Calculated properties

Calculations on MoO2BrI + HI → MoO2I2 + HBr (gas-phase protonolysis) with ωB97M-V//ωB97X-D3(BJ) (remark: this method missed its lab check on activation energies) yield an enthalpy of the singlet transition state relative to the separated reactants at 298 K of 60.7 kJ/mol.
Calculations on interstitial Cu in Zn4SeS3 [P-43m] (an ordered alloy) with HSE06 yield a nearest-neighbor Cu-S distance (charge state +1) of 2.34 Å.
With PBEsol on r2SCAN+rVV10 geometries, we obtain for a substrate-free Hf0.5Zr0.5O2 film 6 cation layers thick, cut parallel to the (001) plane of the monoclinic P21/c crystal (Hf/Zr planar ordering, 2×1 surface supercell, bare, 2 Sc_Hf and 1 V_O per 53 Å² cell, dopants in the second cation layer at the face that was at the lower vacuum level before doping) (remark: the same calculation in r2SCAN+rVV10 missed its lab check) an energy of segregation from the centre of the film (negative if favourable) of -0.168 eV per Sc.
Calculations on the reaction Sn-O + HF → Sn-F + H-O of one molecule with one Sn-O bond in ZnSnO3 in non-crystalline form (one bond chosen for a low-lying TS, d(Sn–O) = 2.05 Å, ∠Sn–O–Sn = 109° and 144° from this bond, 6 O on the attacked Sn, 3 Sn on the leaving O) with rev-vdW-DF2 on r2SCAN+rVV10 geometries (remark: barely checked against measurements; a learned potential made the glass; probably about 0.2 eV too low, to judge by coupled cluster on molecules; the search is unsure in glasses with a metal; the attacked bond doesn't fully break; the energy may include a settling of the glass) yield a barrier height ΔE‡ relative to the infinitely separated molecule and glass of 0.11 eV.
With PBE0-D3(BJ)//ωB97X-D3(BJ), we obtain for the product complex of the gas-phase ligand exchange Ta(CH3)3I2 + Al(CH3)3 → Ta(CH3)4I + Al(CH3)2I (singlet) (remark: not checked against measurements) an enthalpy change from the free reactants at 298 K of -66.2 kJ/mol.
Calculations on a surface O atom (bonded to Hf, and to Sn of the adsorbate; accepting an H bond from O; level with the adsorbate-free surface's top heavy atom) beside the adsorbed product of the step O-H* + Sn(NMe2)4 → O-Sn(NMe2)3* + HNMe2 on OH-terminated m-HfO2(-111) (terminal OH: 2.3 nm⁻², bridging OH: 2.3 nm⁻²) (θ = 0.76 nm⁻²) with r2SCAN on r2SCAN+rVV10 geometries (remark: the product may have lower forms) yield an atoms-in-molecules (AIM) charge on O in the ground state of -1.27 e and a Bader charge on core-ionised O, counting the hole's positive charge of -0.77 e.
With r2SCAN + T-matrix, we obtain for La on Al's site in zinc-blende AlP [F-43m] (neutral) (remark: not checked against measurements) a ν_res, lowest resonant scattering frequency of phonons, sharp or broad, from phase shifts of 1.3 THz.
Calculations on the Rh(CH2CHCH2)(CO)2 adsorbate on the RhAl(110) slab with mixed Al–Rh termination and a pre-existing Al adlayer of 15.8 atoms/nm² (supercell area of 1.01 nm²) with r2SCAN+rVV10//rev-vdW-DF2 (remark: the same calculation in rev-vdW-DF2 missed its lab check on clean surfaces; the surface itself rearranges; it binds differently on the clean surface) yield an adsorption energy difference from the bare surface (positive if weaker) of 1.42 eV.
With HSE06 on r2SCAN geometries, we obtain for an O atom (bonded to 2 Ga and 1 Zn; 3.10 Å from the defect) at an O vacancy holding one H (charge -1; as H on metal; the missing O was bonded to 1 In, 2 Ga and 1 Zn; nearest metals In at 1.6 Å, Ga at 2.0 Å, Ga at 2.1 Å, Zn at 2.7 Å and Ga at 3.5 Å) in amorphous multicomponent oxide with In, Ga and Zn cations in a mole ratio of 2:3:1 (remark: such values missed their lab check; a learned potential made the glass; it may ionize in a larger cell; metals trap two of the electrons, and in HSE06 such forms are almost never as stable as charge +1) a ¹⁷O quadrupole coupling C_Q (eQV_zz/h) of 5.74 MHz.
With r2SCAN, we obtain for an additional C atom in a-WN (single cell, most stable site, neighbours W 2.05, 2.07, 2.09, 2.16, 2.22 Å, no ZPE) (remark: not checked against measurements; a most stable site has a host atom moved to another place, and a lower one may have been missed; a learned potential made the glass) a lowest-energy-site solution energy per atom vs. diamond of 0.09 eV.
With LAK on r2SCAN geometries, we obtain for an O atom (bonded to 4 Zn at 1.91 to 2.03 Å) in amorphous In-Zn oxide (In:Zn = 1:3) (defect-free, quenched sample 5) (remark: such values missed their lab check; a learned potential made the glass) a ¹⁷O quadrupole coupling C_Q (eQV_zz/h) of 1.00 MHz.
With PBEsol on HSE06 geometries, we obtain for a complex of substitutional aluminum on the zirconium site and a hydrogen interstitial in baddeleyite (ZrO2) (charge -1, spin 1/2, about C1 symmetry, nucleus: Zr with 7 O at 2.05 to 2.30 Å, 5.79 Å from the atom with the most spin) (remark: not checked against measurements; this charge is never the stable one) a ⁹¹Zr quadrupole coupling constant C_Q of -24.1 MHz.
With r2SCAN ΔSCF on r2SCAN+rVV10 geometries, we obtain for a C atom (in C2H6Al; bonded to 3 H and Al; C-Al 1.95 Å) of the adsorbed product of the step AlMe3 → AlMe2* + Me* on bare InAs(110) (coverage 0.64 per nm²) (remark: its lab check passed, but had no case like this; the product may have lower forms) a binding energy E_b of the carbon 1s level with respect to the vacuum level of the surface without adsorbates (calibrated to one measured line) of 288.17 eV.
With RPBE on r2SCAN geometries, we obtain for Ge solute in MoP (molybdenum phosphide) [P-6m2] (Δμ_i ≤ 0 and vacancy E_f ≥ 0 as the only bounds on the rich limits, no limits from other compounds) (remark: the same calculation in r2SCAN missed its lab check) an activation energy for P-vacancy-mediated diffusion at equilibrium under Mo-rich conditions, referenced to the most stable site of 3.33 eV and an equilibrium activation energy Q for diffusion via P vacancies in the P-rich limit, measured from its lowest-energy site of 4.58 eV.
Calculations on an O atom (bonded to 4 In; 2.70 Å from the defect) at interstitial H (charge -1; as a hydroxyl; nearest metals In at 2.6 Å, In at 2.6 Å, In at 2.9 Å, In at 3.2 Å and In at 3.5 Å) in amorphous indium-gallium oxide (3:1 In:Ga) with HSE06 on r2SCAN geometries (remark: such values missed their lab check; a learned potential made the glass; metals trap two of the electrons, and in HSE06 such forms are almost never as stable as charge +1) yield a ¹⁷O quadrupole coupling C_Q (eQV_zz/h) of 2.76 MHz.
Calculations on substitutional silver on the tin site in rutile SnO2 [P42/mnm] (total spin moment of 2 μB in the -1 charge state and 1 μB in the -2 charge state) with DD-r2SCAN (remark: such values missed their lab check) yield a Franck–Condon shift d_FC in charge state -1, from the geometry of charge state -2 of 0.88 eV, a mean number of phonons emitted (Huang–Rhys factor) on relaxing in charge state -1 from the charge -2 geometry of 15, an effective phonon frequency ħΩ for charge state -1 in the -1/-2 configuration coordinate diagram of 51 meV, a Franck–Condon shift d_FC in charge state -2, from the geometry of charge state -1 of 0.94 eV, a mean number of phonons emitted (Huang–Rhys factor) on relaxing in charge state -2 from the charge -1 geometry of 17 and an effective phonon frequency ħΩ for charge state -2 in the -1/-2 configuration coordinate diagram of 49 meV.
Calculations on the reaction N-AlMe2* + H → N-AlMe(CH2)* + H2 (hydrogen abstraction by a radical; following N-H* + AlMe3 → N-AlMe2* + CH4; the grafted Al is bonded to one N and one NH2 of the surface) on AlN(10-10) with NH2 and H coadsorbed on all surface Al and N sites, respectively (one per site) (cell area 0.93 nm²) with r2SCAN+rVV10 (remark: not checked against measurements) yield an E_ads before reaction (negative = bound) of -0.29 eV.
With RPBE//rev-vdW-DF2, we obtain for the dissociation of adsorbed MoO2Cl2 into adsorbed MoOCl2 and O on Al-precovered Mo(321) (5.4 Al atoms per nm²) (supercell area of 1.11 nm²) a saddle-point energy with respect to the gaseous reactant of -2.78 eV and a transition-state destabilisation relative to the clean surface, both energies referenced to the gas (positive = less stable) of 1.07 eV.
Calculations on a complex of substitutional lanthanum on the aluminum site and substitutional yttrium on the aluminum site in sapphire (Al2O3) (charge-state-specific ground-state geometry) with r2SCAN (remark: the supercell may bias an open shell's anisotropy; not checked against measurements) yield a lowest principal elastic dipole moment at charge +2 and E_F = E_v (positive sign: defect expands the lattice) of 42.4 eV, an intermediate principal value of the elastic dipole tensor (positive = expansive) for charge state +2, Fermi level at the VBM of 50.1 eV and a P_1 in the +2 charge state for E_F = E_v (elastic dipole principal values ordered P_1 ≥ P_2 ≥ P_3, positive for dilatation of the crystal) of 54.2 eV.
With PBEsol on rescaled r2SCAN geometries (VASP), we obtain for N substituting for P at the (111) coherent twin boundary in GaP (gallium phosphide) [F-43m] (rotation twin boundary, defect charge 0, with respect to the same defect in the bulk) (remark: not checked against measurements) a relative energy of the site with local hexagonal stacking 1.2 Å from the fault midplane on the cation-face side of 0.006 eV, a site energy E_site in cubic (ABC) stacking at a distance of 2.0 Å from the central plane of the fault in the anion-face direction of 0.017 eV and a site energy E_site in cubic (ABC) stacking at a distance of 5.1 Å from the central plane of the fault in the anion-face direction of 0.000 eV.
With PBE0-D3(BJ)/SMD//B3LYP-D4, we obtain for the aqueous cleavage of the Si-O bond of Si(OH)F2-OSiH3 (a cluster model of SiO2) by water (2 further explicit waters, in pure water, associative path) (remark: this method missed its lab check) a Gibbs free energy barrier at 25 °C (largest rise from the reactants or any preceding minimum) of 55.1 kJ/mol and a log10 of the reaction rate per bond in 1/s from the Eyring equation for pure water at 25 °C of 3.1.
With HISS, we obtain for a complex of substitutional calcium on the gallium site and an oxygen vacancy in β-Ga2O3 [C2/m] (O site with 3 Ga neighbours at a mean 1.91 Å and Ga site with 6 O neighbours at a mean 2.00 Å, magnetic moment 1 μ_B at q = 0 and 0 μ_B at q = -1, metastable configuration at q = -1) (remark: one charge is never the lowest (negative U); the host also self-traps holes; such barriers missed their lab check, and real ones can be far lower) an activation barrier for capture of a hole at charge -1, Marcus model of 1.12 eV.
Calculations on AlH(CH3)2* decomposition to Al(CH3)2* + H* over Al/Sc-terminated Al3Sc(111) with 10.3 atoms/nm² of predeposited scandium (supercell area of 1.16 nm²) with harmonic transition-state theory on rev-vdW-DF2 (remark: this method missed its lab check on clean surfaces' barriers; the program warned about an electronic state; it may split as it lands) yield a log10 of the forward rate coefficient in s⁻¹ at 200 °C of 12.8, a log10 of the forward rate coefficient in s⁻¹ at 300 °C of 13.0 and a log10 of the forward rate coefficient in s⁻¹ at 400 °C of 13.1.
Calculations on CH3NC(CH3)(O)NCH3* → Me-amd* + O* on the Co(0001) surface (Me-amd: N,N'-dimethylacetamidinate) with rev-vdW-DF2 yield a TS C···O distance (bond cleavage) of 1.64 Å, a magnitude of the imaginary frequency at the transition state in the rigid-slab approximation of 297 cm^-1, a net Bader charge of the adsorbate at the transition state of -1.34 e and a zero-point vibrational energy correction to the forward reaction barrier of -0.04 eV.
Calculations on a complex of substitutional silver on the zinc site and substitutional gallium on the zinc site in wurtzite ZnO [P63mc] (charge +1, spin 1/2, about C1 symmetry, nucleus: Ga with 4 O at 1.83 to 1.87 Å, part of the defect, 3.53 Å from the atom with the most spin) with DD-PBE0 on HSE06 geometries (remark: the isotropic part lacks core polarization) yield an isotropic hf interaction constant a of ⁶⁹Ga of -0.90 MHz and a dipolar hyperfine coupling T(⁶⁹Ga) (A∥ = A_iso + 2T) of 0.27 MHz.
Calculations on an O atom (bonded to 2 In, 1 Ga and 1 Zn at 1.96 to 2.47 Å) in InGaZnO4 quenched into the amorphous state at 3 K ps⁻¹ (sample 6, generated by quenching, no defect introduced) with r2SCAN with semicore states (remark: such values missed their lab check; a learned potential made the glass) yield a ¹⁷O quadrupole coupling C_Q (eQV_zz/h) of 5.62 MHz.
Calculations on an O atom (bonded to 1 In, 1 Ga and 2 Zn; 3.97 Å from the defect) at interstitial H (charge -1; as H on metal; nearest metals Zn at 1.6 Å, Zn at 1.8 Å, Zn at 2.6 Å, Ga at 2.9 Å and Ga at 3.4 Å) in amorphous multicomponent oxide with In, Ga and Zn cations in a mole ratio of 1:3:6 with r2SCAN (remark: such values missed their lab check; a learned potential made the glass; usually not the lowest form at this charge; includes a lasting rearrangement of the glass) yield a ¹⁷O quadrupole coupling C_Q (eQV_zz/h) of 4.34 MHz and an asymmetry η_Q of the quadrupole coupling tensor of 0.84.
With r2SCAN-D4/SMD//B3LYP-D4, we obtain for the aqueous cleavage of the Si-N bond of Si(SiH3)3-NHSiH3 (a cluster model of silicon-rich nitride) by water (helped by H3PO4) (explicit solvation by 3 extra waters, 1 molar etchant, direct channel, not via an adduct) (remark: this method missed its lab check; ωB97M-V's Si-N barriers are far below those from measured etch rates) a Gibbs free energy barrier at 25 °C (largest rise from the reactants or any preceding minimum) of 43.7 kJ/mol and a lg(k/s⁻¹) per bond from Eyring theory at 25 °C and c(etchant) = 1 mol/L of 5.1.
With LDA on PBEsol geometries, we obtain for randomly placed Ru atoms on Al sites in Ru2Al3 [I4/mmm] (6.0 per 100 lattice sites, or 10% of the Al sites, begun with parallel moments) a mean absolute local magnetic moment of 0.01 Bohr magnetons and a maximum magnitude of the on-site magnetic moment of 1.07 Bohr magnetons.
With LC-ωPBE-D3(BJ)/SMD//B3LYP-D4, we obtain for the aqueous cleavage of the In-P bond of In(OH)2(H2O)-PH2 (a cluster model of InP) by OH⁻ (6 further explicit waters, etchant at 1 mol/L, hydrolysis) (remark: this method missed its lab check; the metal has fewer neighbors than in many solids, so may react far more easily than its film; the metal may hold too few waters; ωB97M-V's barriers on metals are below measured ones) a Gibbs free energy barrier at 25 °C (largest rise from the reactants or any preceding minimum) of 100.4 kJ/mol and a lg(k/s⁻¹) per bond from Eyring theory at 25 °C and c(etchant) = 1 mol/L of -4.8.
Calculations on a complex of a silicon-on-carbon antisite defect and a hydrogen interstitial in 4H-SiC [P63mc] (at a hexagonal (h) C lattice site, total spin moment 0 μB in the +1 charge state and 1 μB in the 0 charge state, a metastable rather than ground state in the +1 charge state) with HISS + one-dimensional multiphonon theory with HSE06 coupling (remark: one charge is never the lowest (negative U); one vibration describes it poorly; from an extrapolated curve; such values missed their lab check badly, and real capture can be far faster) yield a direct non-radiative multiphonon capture cross-section for holes at 300 K, defect initially in charge state 0 of 1.9e-19 cm².
With LAK on r2SCAN geometries, we obtain for an O atom (bonded to 4 In at 2.12 to 2.28 Å) (the lower in coupling of 2 such) in amorphous In2O3 (defect-free, quenched sample 7) (remark: such values missed their lab check; a learned potential made the glass) a ¹⁷O quadrupole coupling C_Q (eQV_zz/h) of 1.44 MHz.